{"compound": "ZrN", "space_group": "Fm-3m", "system": "V_Zr–B complex", "method": "RPBE on rescaled r2SCAN geometries", "remark": "not checked against measurements", "log₁₀ c_v for 50% B trapping at 100 °C (c_v in vacancies per host atom)": -18.8, "log₁₀ c_v for 50% B trapping at 400 °C (c_v in vacancies per host atom)": -10.5, "log₁₀ c_v for 50% B trapping at 800 °C (c_v in vacancies per host atom)": -6.7}